When orthorhombic Al4NP2Bi (Pmm2) (fixed Ga4NP2Bi cell) is calculated with HSE06 hybrid DFT, the theoretical band gap is 0.00 eV.
We ran HSE06 hybrid DFT on Ba2CoO3 (Immm) (remark: doubtful) and found that its volume is 16.7 Å³ per atom.
We ran rev-vdW-DF2 on rhombohedral Cu2TeBr6 (R-3) (under uniaxial strain of -2.4% in the [1-100] direction) and found that its volume is 28.3 Å³ per atom.
We ran MACE-MPA-0 (machine-learned potential) on monoclinic ZnGaAlS2O2 (C2) (remark: without LO-TO splitting) and found that its highest zone-center phonon is 672 cm⁻¹.
We ran r2SCAN meta-GGA on tetragonal Ba4AuZn (P4/mmm) (remark: without LO-TO splitting) and found that its highest zone-center phonon is 106 cm⁻¹.
We ran r2SCAN meta-GGA on rhombohedral Na2HgSnCl6 (R3) and found that its lowest optical phonon at the zone centre (negative if imaginary) is 48.85 cm⁻¹.
When monoclinic SiC3N4 (Pm) is calculated with r2SCAN meta-GGA (remark: doubtful), the electron effective mass is 0.73 electron masses.
When tetragonal WNi2Au (P4/mmm) is calculated with MACE-MPA-0 (machine-learned potential), the volume is 14.1 Å³ per atom.
When Ca3NF3 (Pm-3m) is calculated with HSE12, the theoretical band gap is 3.71 eV.
When Ti2CoAl2 (P-1) is calculated with DFT (PBEsol) (remark: doubtful: it relaxed to a cell whose proportions differ from the given one's by over 8%), the volume is 14.3 Å³ per atom.
We ran DFT-LDA on trigonal IrRh5Ni3 (P31m) and found that its density of states within about 0.2 eV of the Fermi level is 1.652 states/eV per atom and its spin polarisation near the Fermi level is -11.51 %.
When rhombohedral ScInN2 (R3m) (-1.5% equibiaxial strain in (0001), other strain components zero) is calculated with DFT-LDA, the energy relative to the unstrained cell is 7.518 meV/atom and the mean in-plane stress, positive in tension is -5.700 GPa.
When orthorhombic Hf3BN2 (Immm) (ε_biax = -0.75% in the (001) plane) is calculated with CHGNet 0.3.0 (machine-learned potential), the energy relative to the unstrained cell is 1.247 meV/atom and the mean in-plane stress, positive in tension is -2.255 GPa.
When orthorhombic In2AlAs3 (Cmc21) is calculated with DFT (PBEsol), the volume is 26.2 Å³ per atom.
When CuAu-ordered GaAlN2 (pressure: 8 GPa) is calculated with PET-OMAD-S (machine-learned potential), the mean lattice thermal conductivity at 300 K is 165.8 W/(m K), the lattice thermal conductivity across the c axis at 300 K is 183.1 W/(m K), the lattice thermal conductivity along the c axis at 300 K is 131.1 W/(m K) and the mean lattice thermal conductivity at 300 K with a single isotope of each element is 181.6 W/(m K).
When CoCu2In2 (P3m1) (at 8 GPa) is calculated with MVS (remark: doubtful), the largest spin moment on one atom is 1.280 μB.
When monoclinic Ca5As5P3 (Cm) is calculated with DFT (PBEsol), the bulk modulus is 51 GPa.
When tetragonal Pt5InGe (P4/mmm) is calculated with PET-MAD-S 1.6 (machine-learned potential), the lowest optical phonon at the zone centre (negative if imaginary) is 64.55 cm⁻¹.
We ran DFT (PBEsol) on MgZnAl4O8 (R3m) and found that its lowest optical phonon at the zone centre (negative if imaginary) is 196.4 cm⁻¹, its mean electronic relative permittivity is 3.354, its mean lattice thermal conductivity at 300 K is 21.56 W/(m K), its lattice thermal conductivity across the c axis at 300 K is 21.48 W/(m K), its lattice thermal conductivity along the c axis at 300 K is 21.72 W/(m K) and its mean lattice thermal conductivity at 300 K with a single isotope of each element is 22.12 W/(m K).
We ran r2SCAN meta-GGA on InGaPAs (Pmm2) and found that its transverse speed of sound in a polycrystal is 2.819 km/s and its elastic Debye temperature is 322.7 K.
We ran HSE12s on PdPt (C2/m) and found that its theoretical band gap is 0.00 eV.
We ran HSE06 hybrid DFT on monoclinic Mg2Zn2SnPbO8 (C2/m) and found that its electron effective mass is 0.28 electron masses.
We ran DFT-LDA on rhombohedral InAgSeTe (R-3m) and found that its density of states within about 0.2 eV of the Fermi level is 0.269 states/eV per atom.
When LiScNiSi (F-43m) is calculated with MACE-MPA-0+D3(BJ) (machine-learned potential), the volume is 12.7 Å³ per atom.
We ran DFT (PBEsol) on rhombohedral Mg2Cd3SSe4 (R3m) (ε_biax = -1.5% in the (0001) plane) and found that its lowest optical phonon at the zone centre (negative if imaginary) is 23.67 cm⁻¹.
When monoclinic Na3La3S3Te2Se (Cm) is calculated with DFT (PBEsol), the bulk modulus is 35 GPa.
When tetragonal AlTlBi2 (I-42d) is calculated with HSE03, the theoretical band gap is 0.00 eV.
We ran DFT (PBEsol) on 6H-SiC (P63mc) (+1.6% biaxial strain in the (0001) plane) and found that its theoretical smallest direct gap is 3.019 eV. In experiments on unstrained SiC (cubic, F-43m), the smallest direct gap is 6.0 eV (300 K).
We ran DFT (PBEsol) on Nb2WMo9 (Immm) and found that its theoretical band gap is 0.00 eV.
We ran optB88-vdW on monoclinic Be2Ge2P3Sb (C2) (remark: doubtful: it includes the strain energy of another functional's geometry) and found that its formation energy is -0.20 eV per atom.
We ran vdW-DF-C09 on rhombohedral PtNiGe2Si2 (R-3m) and found that its density of states within about 0.2 eV of the Fermi level is 0.340 states/eV per atom.
We ran MACE-MPA-0 (machine-learned potential) on tetragonal CoPdCu2N (P4/mmm) and found that its elastic constant C44 is 61.86 GPa, its Poisson's ratio (Hill average) is 0.331, its longitudinal speed of sound in a polycrystal is 4.892 km/s, its transverse speed of sound in a polycrystal is 2.461 km/s and its elastic Debye temperature is 365.6 K.